Computed values

Crystal; Space group; System; Method; Remark; Result
Co2AgAl3; P4/mmm, no. 123; Al_Co⁰, 24 atoms/cell; DFT-HSE06; -; "DOS near EF (about ±0.4 eV) 0.197 states/eV per atom; spin polarization ratio near the Fermi energy -2.35 %; total magnetic moment per cell 5.27 Bohr magnetons; highest spin moment of any atom 1.061 Bohr magnetons"
TiMo3Se6Te2; Imm2, no. 44; P_Se (next to 3 Mo), site fraction 1/12; r²SCAN+D3(BJ); -; "lattice constant a 3.405 Å; b-axis lattice constant 26.22 Å; lattice parameter c 5.914 Å; mean distance between the dopant and its 3 nearest neighbours 2.361 Å; ΔV_atom/V_atom -0.137 %"
TiTa2NbC4; P4/mmm; neutral Nb-on-Ti antisite, 32-atom cell; HSE03; -; DOS near EF (about ±0.4 eV) 0.281 states/eV per atom
MoN; P31c, no. 159; Pt_Mo (site 1 of 2), site fraction 1/24; DFT-r2SCAN; -; "lattice constant a 5.753 Å; lattice parameter c 5.654 Å; ΔV_atom/V_atom 0.869 %"
CsGeBrI2; P1, no. 1; v_Cs⁰, 30-atom host supercell, chemical potentials taken from the elemental phases; DFT-HSE06; doubtful: it includes the strain energy of another functional's geometry; defect formation enthalpy ΔHf 3.71 eV
Pt2AgSe4; I41/amd; Ir substituting for Pt, 1 in 8; DFT-r2SCAN; -; energy of substitution -0.42 eV
CaPtGe; P31m, no. 157; Ca_Pt⁰ (next to 6 Ca and 3 Ge), 27-atom host supercell, chemical potentials taken from the elemental phases; optB88-vdW; doubtful: it includes the strain energy of another functional's geometry; defect formation enthalpy ΔHf 3.46 eV
(010) Li3OsO4 surface; C2/m, no. 12; 5.8-Å-thick slab; DFT-HSE06; not the ground state; magnetic moment 0.12 μB/atom
CuMnVO4; Cmcm, no. 63; Ti_V, site fraction 1/4; DFT-PBEsol; not the ground state; energy of substitution -1.37 eV
Sc6ReO12; R-3, no. 148; v_Sc⁰, 38 atoms/cell; DFT-HSE06; -; "mean radial shift ⟨Δr⟩ of the defect's first neighbours (negative if inward) 0.163 Å; maximum atomic displacement in the host lattice 0.287 Å"
(110) Cs2RbFeF6 surface; Fm-3m, no. 225; 6.5-Å-thick slab; DFT-HSE06; -; theoretical VBM–CBM gap 5.33 eV
Cu3Sn2Bi; P63/mmc; (10-10) surface, 7.3 Å film; DFT-HSE06; -; theoretical VBM–CBM gap 0.00 eV
Hf3SnN2; P63/mmc; neutral Sn vacancy, 36-atom cell; DFT-HSE06; -; DOS near EF (about ±0.4 eV) 0.270 states/eV per atom
Sc3Zn2Ga; P4/mmm, no. 123; Sc_Zn⁰, 24 atoms/cell; BEEF-vdW; -; DOS near EF (about ±0.4 eV) 0.984 states/eV per atom
AlCl3; -; atomically thin sheet; DFT-HSE06; -; "theoretical maximum gap around the Fermi energy 7.153 eV; theoretical gap between the highest occupied and lowest unoccupied levels 7.153 eV"
TaSn3S4Se4; Pm, no. 6; Cl_Se (site 1 of 3), site fraction 1/8; mBEEF; doubtful: it includes the strain energy of another functional's geometry; energy of substitution -0.99 eV